With HSE06 + one-dimensional multiphonon theory, we obtain for the Mg_Si-P_C complex in 4H-SiC (on the quasi-cubic site of C and the quasi-cubic site of Si, net spin 3 μB at charge +2 and 2 μB at charge +1) (remark: the spin is unsure; such values missed their lab check badly, and real capture can be far faster) a direct nonradiative multiphonon hole capture cross section at T = 300 K, initial charge state +1 of 2.1e-18 cm², a direct nonradiative multiphonon hole capture cross section at T = 150 K, initial charge state +1 of 2.9e-19 cm², a direct nonradiative multiphonon hole capture cross section at T = 450 K, initial charge state +1 of 5.6e-18 cm², a Cp (300 K, direct multiphonon capture, defect charge q = +1 before capture) of 1.9e-11 cm³/s and a local Arrhenius activation energy of the cross-section for capturing a hole at charge +1, near 300 K of 0.07 eV. Calculations on the B_Si-O_N complex in beta-Si3N4 (nitrogen site having 3 silicon neighbours, mean distance 1.74 Å, excess of spin-up over spin-down worth 1 μB at charge -1 and 0 μB at charge -2, charge -1 relaxed to a metastable form) with HSE06 + one-dimensional multiphonon theory (remark: one charge is never the lowest (negative U); the pair isn't bound at some charges; from an extrapolated curve; other routes probably dominate; such values missed their lab check badly, and real capture can be far faster) yield a direct nonradiative multiphonon hole capture cross section at T = 300 K, initial charge state -2 of 2.4e-20 cm², a direct nonradiative multiphonon hole capture cross section at T = 150 K, initial charge state -2 of 1.9e-20 cm², a direct nonradiative multiphonon hole capture cross section at T = 450 K, initial charge state -2 of 6.6e-20 cm², a Cp (300 K, direct multiphonon capture, defect charge q = -2 before capture) of 2.8e-13 cm³/s and a local Arrhenius activation energy of the cross-section for capturing a hole at charge -2, near 300 K of 0.04 eV. Calculations on the point defect Sc_Hf in ordered Hf0.5Zr0.5O2 (Pc) (total magnetic moment 1 μB for q = 0 and 0 μB for q = -1) with HSE06 + one-dimensional multiphonon theory (remark: the same atoms are lower as another defect; the host also self-traps holes; from an extrapolated curve; near or past the s-wave limit, so it only shows fast capture; such values missed their lab check badly, and real capture can be far faster) yield a direct nonradiative multiphonon hole capture cross section at T = 300 K, initial charge state -1 of 1.7e-13 cm², a direct nonradiative multiphonon hole capture cross section at T = 150 K, initial charge state -1 of 3.1e-13 cm², a direct nonradiative multiphonon hole capture cross section at T = 450 K, initial charge state -1 of 1.2e-13 cm², a Cp (300 K, direct multiphonon capture, defect charge q = -1 before capture) of 1.3e-06 cm³/s and a local Arrhenius activation energy of the cross-section for capturing a hole at charge -1, near 300 K of -0.02 eV. Calculations on the Sn_In-Zn_Ga complex in InGaZnO4 (indium gallium zinc oxide) (P2/m) (ordered cation arrangement, at the In site with 6 O nearest neighbours, mean distance 2.19 Å, net magnetization 1 μB in charge state +1 and 0 μB in charge state 0) with r2SCAN + one-dimensional multiphonon theory with HSE06 coupling (remark: one charge would lose its carrier to a band; from an extrapolated curve; such values missed their lab check badly, and real capture can be far faster) yield a direct nonradiative multiphonon hole capture cross section at T = 300 K, initial charge state 0 of 7.3e-19 cm². With HISS + one-dimensional multiphonon theory with HSE06 coupling, we obtain for the point defect O_i in w-AlN (total magnetic moment 0 μB for q = 0 and 1 μB for q = -1) (remark: one charge is never the lowest (negative U); the carrier changes its orbital on the way; one vibration describes it poorly; other routes probably dominate; such values missed their lab check badly, and real capture can be far faster) a direct nonradiative multiphonon hole capture cross section at T = 300 K, initial charge state -1 of 4.9e-19 cm². Calculations on the Ca_Hf-F_i complex in monoclinic HfO2 (P21/c) (net spin moment: 1 μB for charge -2, 0 μB for charge -3, metastable defect configuration for charge -3) with HSE06 + one-dimensional multiphonon theory (remark: one charge is never the lowest (negative U); the host also self-traps holes; from an extrapolated curve; other routes probably dominate; near or past the s-wave limit, so it only shows fast capture; depends on where the coupling is taken; such values missed their lab check badly, and real capture can be far faster) yield a direct nonradiative multiphonon hole capture cross section at T = 300 K, initial charge state -3 of 7.1e-15 cm², a direct nonradiative multiphonon hole capture cross section at T = 150 K, initial charge state -3 of 5.5e-15 cm², a direct nonradiative multiphonon hole capture cross section at T = 450 K, initial charge state -3 of 1e-14 cm², a Cp (300 K, direct multiphonon capture, defect charge q = -3 before capture) of 4.7e-08 cm³/s and a local Arrhenius activation energy of the cross-section for capturing a hole at charge -3, near 300 K of 0.02 eV. With HSE06 + one-dimensional multiphonon theory, we obtain for Ge on Al's site next to a vacancy of O in α-Al2O3 (R-3c) (net spin 0 μB at charge +3 and 1 μB at charge +2, in a metastable form at charge +2) (remark: one charge is never the lowest (negative U); the pair isn't bound at some charges; other routes probably dominate; the repulsion is overstated; such values missed their lab check badly, and real capture can be far faster) a direct nonradiative multiphonon hole capture cross section at T = 300 K, initial charge state +2 of 1.7e-24 cm², a direct nonradiative multiphonon hole capture cross section at T = 450 K, initial charge state +2 of 2e-23 cm² and a Cp (300 K, direct multiphonon capture, defect charge q = +2 before capture) of 1.4e-17 cm³/s. With HSE06 + one-dimensional multiphonon theory, we obtain for Al on Si's site next to Pt on Si's site in diamond cubic Si (Fd-3m) (net spin 0 μB at charge +1 and 1 μB at charge 0) (remark: such values missed their lab check badly, and real capture can be far faster) a direct nonradiative multiphonon hole capture cross section at T = 300 K, initial charge state 0 of 2.1e-15 cm², a direct nonradiative multiphonon hole capture cross section at T = 150 K, initial charge state 0 of 2.3e-16 cm², a direct nonradiative multiphonon hole capture cross section at T = 450 K, initial charge state 0 of 5.1e-15 cm², a Cp (300 K, direct multiphonon capture, defect charge q = 0 before capture) of 3.2e-08 cm³/s and a local Arrhenius activation energy of the cross-section for capturing a hole at charge 0, near 300 K of 0.07 eV. With HISS + one-dimensional multiphonon theory with HSE06 coupling, we obtain for interstitial C in monoclinic ZrO2 (P21/c) (net spin 0 μB at charge +2 and 1 μB at charge +1) (remark: one charge is never the lowest (negative U); the host also self-traps holes; depends on where the coupling is taken; such values missed their lab check badly, and real capture can be far faster) a direct nonradiative multiphonon hole capture cross section at T = 300 K, initial charge state +1 of 1.1e-24 cm².